germanium (space group Fd-3m) with a substitutional antimony concentration of 1.4×10²¹ atoms/cm³ (3.12 at.%), regularly spaced neutral dopants, constrained to the pristine r2SCAN cell, no SO coupling, CBM assigned to the L point by DFT-r2SCAN (remark: the same calculation in HSE06 missed its lab check) → Moss–Burstein shift from rigid-band filling of the pure host to the same electron concentration 0.639 eV, optical effective mass m*_opt from rigidly filling the undoped host's conduction band with as many electrons 0.202 mₑ, unscreened plasma energy of the undoped host in the rigid-band approximation at the same electron concentration 3.05 eV
decomposition of surface-bound CH3OH to surface-bound CH3 and OH on silicon-terminated NiSi2(111) by RPBE//rev-vdW-DF2 → transition-state energy relative to the adsorbed reactant 0.82 eV, transition-state energy relative to the gas-phase reactant 0.85 eV
amorphous multicomponent oxide with In, Ga and Zn cations in a mole ratio of 1:3:2, In atom (bonded to 4 O; 2.52 Å from the defect) at interstitial H (charge -1; as H on metal; nearest metals Ga at 1.5 Å, Zn at 2.5 Å, In at 2.5 Å, Ga at 3.0 Å and Zn at 3.4 Å) by DFT-r2SCAN (remark: such values missed their lab check, which had only other elements; a learned potential made the glass; usually not the lowest form at this charge) → ¹¹⁵In quadrupolar coupling constant C_Q 231 MHz, asymmetry ηQ of the quadrupole coupling tensor 0.56
α-alumina (R-3c), (Vac_O–H_i) defect complex, q = 0, S = 1/2, approximately C1 symmetry by DD-PBE0 on HSE06 geometries (remark: this charge is never the stable one) → total aluminum spin population 0.50 electrons, total hydrogen spin population 0.23 electrons, total oxygen spin population 0.27 electrons